* LaPdAs (Pnma, no. 62), lattice fixed to that of YPdAs: DFT-r2SCAN mean NN distance 2.686 Å, average distance from the La site to its 11 nearest neighbors 3.079 Å
* BaPbSe2 (P63/mmc, no. 194), lattice fixed to that of BaCaSe2: DFT-HSE06 mean NN distance 3.104 Å, average distance from the Pb site to its 6 nearest neighbors 3.069 Å
* hcp aluminum, uniaxial [0001] strain of +1.6%, laterally clamped: DFT-r2SCAN mean NN distance 2.825 Å, min. Al–1NN distance 2.825 Å, largest Al–ligand distance in the first coordination shell 2.866 Å
* ScCu4Cd (F-43m, no. 216), under biaxial strain of +2.4% in the (110) plane, other dimensions fixed: DFT-r2SCAN mean NN distance 2.631 Å, min. Cu–1NN distance 2.466 Å, largest Cu–ligand distance in the first coordination shell 2.538 Å
* AlAgCu2 (P2/m, no. 10), lattice fixed to that of NiAgCu2: DFT-r2SCAN mean NN distance 2.600 Å, average distance from the Al site to its 12 nearest neighbors 2.616 Å
* CsKLi2ZrTe4 (P2, no. 3), lattice fixed to that of CsKLi2ZrSe4: DFT-r2SCAN mean NN distance 2.897 Å, average distance from the Te site to its 3 nearest neighbors 2.702 Å
* kotulskite (palladium monotelluride), under biaxial strain of +2.4% in the (10-10) plane, other dimensions fixed: DFT-r2SCAN mean NN distance 2.825 Å, min. Te–1NN distance 2.825 Å, largest Te–ligand distance in the first coordination shell 2.865 Å
* Cd3SeC3 (P-6m2, no. 187), lattice fixed to that of Ca3SeC3: DFT-r2SCAN mean NN distance 2.135 Å, mean first-shell distance at the Cd site 2.762 Å
* SrSF6 (C2, no. 5), lattice fixed to that of BaSF6: DFT-PBEsol (remark: doubtful) mean NN distance 1.932 Å
* YGaCO (R-3m, no. 166), lattice fixed to that of YAlCO: DFT-HSE06 mean NN distance 2.072 Å, mean first-shell distance at the Ga site 1.902 Å
* SrClBr (R-3m, no. 166), lattice fixed to that of BaClBr: DFT-HSE06 mean NN distance 3.084 Å, average distance from the Sr site to its 8 nearest neighbors 3.268 Å
* CsOsF6 (cesium hexafluoroosmate(V)) (R-3m, no. 166), shear strain of +2.4% between the [1-100] and [11-20] directions: DFT-HSE06 mean NN distance 2.039 Å, min. F–1NN distance 1.879 Å, largest F–ligand distance in the first coordination shell 1.880 Å